Simulation summary

a-In–Ga–Zn–O with cation ratio In:Ga:Zn = 2:1:1, O atom (neighbours Ga at 1.85 Å (which has 5 O), Zn at 1.90 Å (4 O), In at 2.21 Å (6 O)), defect-free, quenched sample 8, 1 eV broadening, energy scale calibrated to ZnO's measured peak
functional: r2SCAN with a full core hole
remark: not checked against measurements; a learned potential made the glass
O K-edge absorption cross section at the 1st of 3 peaks: 0.93 Mb
O K-edge XAS peak cross-section (peak 2 of 3): 0.88 Mb
O K-edge XAS peak height (absolute cross section, 3rd of 3 peaks): 0.36 Mb

pre-reaction complex of the gas-phase protolysis WCl5 + CH3C(O)OH → W(CH3C(O)O)Cl4 + HCl, doublet
functional: ωB97X-D3(BJ)
r(H–Cl) for the bond made in the reaction: 2.02 angstrom
Mayer bond index of the H-Cl bond that the reaction creates: 0.17

hydroxylated alpha-phase Al2O3 (0001) with 15.3 × 10¹⁴ bridging OH groups per cm², Ga atom (in C4H10Ga; bonded to 2 C, and to 2 O of the surface) of the adsorbed product of the step O-H* + GaEt3 → O-GaEt2* + C2H6, coverage 0.73 per nm²
functional: PBEsol ΔSCF on r2SCAN+rVV10 geometries
remark: not checked against measurements; the product may have lower forms
shift in Ga 2p3/2 binding energy from Ga bonded to 3 C in gas-phase GaEt3: -1.66 eV

Pd (#225), I(i) diffusion
functional: RPBE + harmonic transition-state theory on rescaled r2SCAN geometries and vibrations
remark: not checked against measurements; run without spin, though r2SCAN would give the crystal moments; the small cell strains the interstitial, raising its energy; the small cell strains the saddle, raising its energy; one saddle of the network is mostly a move of host atoms, with an assumed prefactor; most of the impurity would be trapped at vacancies, so a measured diffusivity would be lower
log₁₀[D(100 °C)/(m² s⁻¹)]: -12.9
log₁₀[D(400 °C)/(m² s⁻¹)]: -9.8
log₁₀[D(800 °C)/(m² s⁻¹)]: -8.5
activation energy for diffusion from the Arrhenius slope at 400 °C: 0.50 eV
log10 D_0 (D_0 in m²/s, T = 400 °C): -6.1

splitting of the silicon model compound SiF3-SiH2F at the Si-Si bond by HF in water, 3 further explicit waters, etchant at 1 mol/L, associative path
functional: ωB97M-V/SMD//B3LYP-D4
remark: this method missed its lab check; the change with temperature is unreliable
maximum Gibbs energy rise from the reactants or any on- or off-path minimum to a later transition state at 80 °C: 101.1 kJ/mol
common logarithm of the transition-state theory (TST) rate per bond per second in 1 molar etchant at 80 °C: -2.1

amorphous SiO2 slab bearing 4.1 OH per square nanometer of surface, band of the twist of CH2 bonded to C and N (mixed with the rock of CH3 bonded to C; the lower in wavenumber of 2 such; one mode per cell) at the reacting site before the step (O)2Hf(NEtMe)2* + H2O → (O)2Hf(NEtMe)(OH)* + HNEtMe (earlier: Hf(NEtMe)4 binds at O-H and loses NEtMe as HNEtMe, then the grafted group loses NEtMe as HNEtMe to another O-H), 1.5 nm² cell
functional: rev-vdW-DF2
remark: not checked against measurements; one small patch, and a learned potential made the glass
surface-normal component of the infrared intensity per cell: 0.1 km/mol

single Mg adatom at an A step (with a square microfacet) of Ru(0001)
functional: RPBE
remark: the same calculation in r2SCAN+rVV10 missed its lab check on metal adatoms
adsorption energy at the base of the step, with respect to an isolated atom (negative means binding): -2.617 eV

adsorbed manganese cluster of 5 atoms on single-layer MoS2, lowest form found, unreacted with the surface
functional: rev-vdW-DF2
remark: the same calculation in r2SCAN+rVV10 missed its lab check
island binding energy per atom with respect to well-separated adatoms (> 0 if bound): 0.93 eV

Si(100)-(2×1), with one Cl on each dimer atom, etch step (*Ge)2(*SiCl)SiCl + Cl(g) → (*Ge)(*SiCl)SiCl2 + *Ge• (Cl• breaking the Si-Ge back bond, from the Si side; Ge in place of two of the site's Si neighbours), 1.18 nm² cell
functional: HSE06-D3(BJ)//r2SCAN+rVV10 with a ωB97M-V cluster correction
remark: not checked against measurements; its electronic state is in doubt; without the halogen atom's spin-orbit coupling
E(product) − E(separated reactants): -1.53 eV

wurtzite GaN (P63mc), B on Ga's site next to Mn on Ga's site, charge +1, spin 3/2, about C1 symmetry, nucleus: Ga with 4 N at 1.94 to 1.98 Å, 3.12 Å from the atom with the most spin
functional: HSE
remark: the isotropic part lacks core polarization
smallest-magnitude principal value of the ⁶⁹Ga hyperfine tensor: 25.3 MHz
⁶⁹Ga A-tensor eigenvalue of intermediate magnitude: 25.8 MHz
largest-magnitude principal value of the ⁶⁹Ga hyperfine tensor: 30.2 MHz

amorphous In-Zn-O with In:Zn = 1:3, O atom (bonded to 2 In and 2 Zn; 2.99 Å from the defect) at an O vacancy holding one H (charge -1; as H on metal; the missing O was bonded to 3 In and 1 Zn; nearest metals In at 1.6 Å, In at 2.0 Å, Zn at 2.3 Å, In at 2.7 Å and In at 3.6 Å)
functional: r²SCAN
remark: such values missed their lab check; a learned potential made the glass; it may ionize in a larger cell; metals trap two of the electrons, and in HSE06 such forms are almost never as stable as charge +1
C_Q(¹⁷O): 2.73 MHz
electric-field-gradient (EFG) asymmetry η: 0.25

a shorted capacitor of polar (Pca21) HfO2 (001) between Ti-ended TiN(111) electrodes, 8 cation planes thick, rock-salt TiN strained to fit the film, abrupt single-domain model, polarization counted from cubic fluorite, with 1/2 F added for each outermost cation at its top interface, at the top electrode
functional: spin-polarized r2SCAN+rVV10 on geometries relaxed without spin
remark: the same calculation in r2SCAN+rVV10 missed its lab check; includes any change in the interface's bonding
change in electron Schottky barrier height on polarization reversal (P away from minus toward the electrode): 0.55 eV